Computed values

When Rb3CeBi3S8 [R-3m] is calculated with r²SCAN+rVV10, the m*_DOS (electrons) is 21 m_e, the conduction band effective density of states Nc at 300 K is 2.5e+21 cm^-3, the energy separation between the two lowest conduction bands is 0.15 eV, the effective mass of a hole (m*h) is 1.3 m_e, the hole DOS mass mdh is 3.7 m_e and the effective valence band density of states (300 K) is 1.8e+20 cm^-3.
We ran r²SCAN+rVV10 on SrSe (strontium monoselenide) [P63/mmc] and found that its m*_DOS (electrons) is 1.1 m_e, its conduction band effective density of states Nc at 300 K is 3e+19 cm^-3, its energy separation between the two lowest conduction bands is 1.41 eV, its effective mass of a hole (m*h) is 0.78 m_e, its hole DOS mass mdh is 1.2 m_e and its effective valence band density of states (300 K) is 3.3e+19 cm^-3.
When CaO2 (calcium dioxide) [Cmcm] is calculated with r²SCAN, the m*_DOS (electrons) is 1.8 m_e, the conduction band effective density of states Nc at 300 K is 6.1e+19 cm^-3, the energy separation between the two lowest conduction bands is 0.82 eV, the effective mass of a hole (m*h) is 1.6 m_e, the hole DOS mass mdh is 3.1 m_e and the effective valence band density of states (300 K) is 1.4e+20 cm^-3.
When Na6SrCl8 [Fm-3m] is calculated with r²SCAN+rVV10, the m*_DOS (electrons) is 0.41 m_e, the conduction band effective density of states Nc at 300 K is 6.6e+18 cm^-3, the energy separation between the two lowest conduction bands is 1.17 eV, the effective mass of a hole (m*h) is 3.6 m_e, the hole DOS mass mdh is 8.9 m_e and the effective valence band density of states (300 K) is 6.7e+20 cm^-3.
When Tl2ScPuSe4 [P2/m] is calculated with r²SCAN+rVV10, the m*_DOS (electrons) is 14 m_e, the conduction band effective density of states Nc at 300 K is 1.4e+21 cm^-3, the CB1–CB2 separation within the CBM spin channel is 0.03 eV, the effective mass of a hole (m*h) is 12 m_e, the hole DOS mass mdh is 13 m_e and the effective valence band density of states (300 K) is 1.1e+21 cm^-3.
When MgSnP2O7 [P-1] is calculated with r²SCAN, the m*_DOS (electrons) is 2.2 m_e, the conduction band effective density of states Nc at 300 K is 8.3e+19 cm^-3, the energy separation between the two lowest conduction bands is 0.28 eV, the effective mass of a hole (m*h) is 2.3 m_e, the hole DOS mass mdh is 2.3 m_e and the effective valence band density of states (300 K) is 8.8e+19 cm^-3.
When TlGaSiO4 [P31c] is calculated with r²SCAN, the m*_DOS (electrons) is 1.6 m_e, the conduction band effective density of states Nc at 300 K is 5.3e+19 cm^-3, the energy separation between the two lowest conduction bands is 1.02 eV, the effective mass of a hole (m*h) is 2.6 m_e, the hole DOS mass mdh is 4.4 m_e and the effective valence band density of states (300 K) is 2.3e+20 cm^-3.
When Tl4IBr3 [Cmmm] is calculated with r²SCAN+rVV10, the m*_DOS (electrons) is 0.51 m_e, the conduction band effective density of states Nc at 300 K is 9e+18 cm^-3, the energy separation between the two lowest conduction bands is 0.23 eV, the effective mass of a hole (m*h) is 0.40 m_e, the hole DOS mass mdh is 0.53 m_e and the effective valence band density of states (300 K) is 9.7e+18 cm^-3.
We ran r²SCAN on Ba3PbF8 [I4/mmm] and found that its m*_DOS (electrons) is 1.4 m_e, its conduction band effective density of states Nc at 300 K is 4.3e+19 cm^-3, its energy separation between the two lowest conduction bands is 0.40 eV, its effective mass of a hole (m*h) is 4.6 m_e, its hole DOS mass mdh is 7.4 m_e and its effective valence band density of states (300 K) is 5e+20 cm^-3.
We ran r²SCAN+rVV10 on Tl3Sm2HoTe6 [C2/m] and found that its m*_DOS (electrons) is 2.6 m_e, its conduction band effective density of states Nc at 300 K is 1e+20 cm^-3, its energy separation between the two lowest conduction bands is 0.12 eV, its effective mass of a hole (m*h) is 0.22 m_e, its hole DOS mass mdh is 0.21 m_e and its effective valence band density of states (300 K) is 2.5e+18 cm^-3.
We ran r²SCAN+U on CoMoO3(SeO3)·H2O [P-1] and found that its m*_DOS (electrons) is 12 m_e, its conduction band effective density of states Nc at 300 K is 9.9e+20 cm^-3, its CB1–CB2 separation within the CBM spin channel is 0.01 eV, its effective mass of a hole (m*h) is 15 m_e, its hole DOS mass mdh is 8.8 m_e and its effective valence band density of states (300 K) is 6.6e+20 cm^-3.
We ran r²SCAN on LiBaB3S6 [Cc] and found that its m*_DOS (electrons) is 4.8 m_e, its conduction band effective density of states Nc at 300 K is 2.7e+20 cm^-3, its energy separation between the two lowest conduction bands is 0.00 eV, its effective mass of a hole (m*h) is 2.8 m_e, its hole DOS mass mdh is 4.5 m_e and its effective valence band density of states (300 K) is 2.4e+20 cm^-3.
We ran r²SCAN on CaBiO2F [P21/m] and found that its m*_DOS (electrons) is 2.8 m_e, its conduction band effective density of states Nc at 300 K is 1.2e+20 cm^-3, its energy separation between the two lowest conduction bands is 0.25 eV, its effective mass of a hole (m*h) is 1.3 m_e, its hole DOS mass mdh is 3.0 m_e and its effective valence band density of states (300 K) is 1.3e+20 cm^-3.
When BaB2TeO6 [R-3] is calculated with r²SCAN, the m*_DOS (electrons) is 1.8 m_e, the conduction band effective density of states Nc at 300 K is 5.9e+19 cm^-3, the energy separation between the two lowest conduction bands is 1.26 eV, the effective mass of a hole (m*h) is 3.2 m_e, the hole DOS mass mdh is 7.6 m_e and the effective valence band density of states (300 K) is 5.2e+20 cm^-3.
When tetragonal dimagnesium cobalt pentahydride is calculated with r²SCAN, the m*_DOS (electrons) is 1.2 m_e, the conduction band effective density of states Nc at 300 K is 3.3e+19 cm^-3, the energy separation between the two lowest conduction bands is 0.00 eV, the effective mass of a hole (m*h) is 2.2 m_e, the hole DOS mass mdh is 2.6 m_e and the effective valence band density of states (300 K) is 1.1e+20 cm^-3.
We ran r²SCAN+rVV10 on C3H5N5 [P21/c] and found that its m*_DOS (electrons) is 10 m_e, its conduction band effective density of states Nc at 300 K is 8.2e+20 cm^-3, its energy separation between the two lowest conduction bands is 0.00 eV, its effective mass of a hole (m*h) is 11 m_e, its hole DOS mass mdh is 13 m_e and its effective valence band density of states (300 K) is 1.2e+21 cm^-3.